Calculated properties

| Crystal | Symmetry | Method | ΔEf [eV atom⁻¹] |
|---|---|---|---|
| In3Ga3Sb2As3P | Cm | PET-MAD-S 1.6 (machine-learned potential) | -0.30 |
| Sc2HfPt2 | P-3m1 | PBEsol | -0.94 |